When Ge-Si-Te glass (35 at.% Si and 30 at.% Te, balance Ge) is calculated with r2SCAN with HSE06's shift (remark: a learned potential made the glass), the n(1550 nm) is 4.355.

We ran r2SCAN with HSE06's shift on Ge-Te-In glass (38 at.% Te and 18 at.% In, balance Ge) (remark: a learned potential made the glass) and found that its n(1550 nm) is 4.885.

We ran r2SCAN with HSE06's shift on Se-Si-Ge-Sb glass (16 at.% Si, 9 at.% Ge and 9 at.% Sb, balance Se) (remark: a learned potential made the glass) and found that its n(1550 nm) is 2.398.

When amorphous In16As7Se77 is calculated with r2SCAN with HSE06's shift (remark: a learned potential made the glass), the n(1550 nm) is 2.911.